## CrMoF₆ (space group Fm-3m, #225)
r2SCAN+U results
formation enthalpy: -2.89 eV per atom

## ZrNbAl (space group P4/nmm, #129)
r2SCAN results
formation enthalpy: -0.33 eV per atom

## Li₂SiS₃ (space group Cmc2₁, #36)
r2SCAN results
formation enthalpy: -1.21 eV per atom

## MnCr₂O₆ (space group C2/m, #12)
r2SCAN results
formation enthalpy: -2.07 eV per atom

## ZrIr₂Sn₂Sb (space group P3m1, #156)
r2SCAN results
formation enthalpy: -0.68 eV per atom

## NaAg₂TaTe₄ (space group P-42m, #111)
r2SCAN results
formation enthalpy: -0.43 eV per atom

## KMnVO₄ (space group Cmcm, #63)
r2SCAN+U results
formation enthalpy: -2.26 eV per atom

## βII-trilithium vanadate
PBE results
formation enthalpy: -2.39 eV per atom

## LuPaOs2 (space group Fm-3m), no spin
r2SCAN results
formation enthalpy: -0.31 eV per atom

## Pt₂Sn₃ (space group P6₃/mmc, #194)
PBE results
formation enthalpy: -0.49 eV per atom

## LiCuSi (space group P6₃/mmc, #194)
r2SCAN results
formation enthalpy: -0.15 eV per atom

## Rb₂Fe₄O₇ (space group C2/m, #12)
r2SCAN+U results
formation enthalpy: -1.66 eV per atom

## K₂CuFeF₆ (space group I4/mmm, #139)
r2SCAN results
formation enthalpy: -2.56 eV per atom

## Na₂Pd₄Pt₃S₈ (space group Immm, #71)
r2SCAN+rVV10 results
formation enthalpy: -0.64 eV per atom

## LiScO2 (space group I41/amd)
r2SCAN results
formation enthalpy: -3.26 eV per atom

## Na₂CdSe₂ (space group P2₁/m, #11)
r2SCAN+rVV10 results
formation enthalpy: -1.06 eV per atom

## NaPbTiOsO₆ (space group Cm, #8)
r2SCAN results
formation enthalpy: -1.97 eV per atom

## VSiSb (space group P4/nmm, #129)
PBE results
formation enthalpy: -0.29 eV per atom

## RbBaI₃ (space group Pnma, #62)
r2SCAN results
formation enthalpy: -1.92 eV per atom

## Fe₃Co₃Si₄ (space group C2/m, #12)
r2SCAN results
formation enthalpy: -0.34 eV per atom

## Gd2YbMg2 (space group I4/mmm)
PBE results
formation enthalpy: -0.06 eV per atom

## PaTaO₅ (space group C2/c, #15)
r2SCAN results
formation enthalpy: -3.49 eV per atom

## NaTlBaO3 (space group C2/c)
r2SCAN+rVV10 results
formation enthalpy: -1.79 eV per atom

## LiBa₂MgAs₂ (space group Ibam, #72)
r2SCAN results
formation enthalpy: -1.05 eV per atom